First-principles data

- KNa2Hg4 (I4/mmm): r²SCAN shortest Hg–Hg distance 3.00 Å, shortest Na–Na distance 3.14 Å, minimum potassium–mercury bond distance d_min 3.46 Å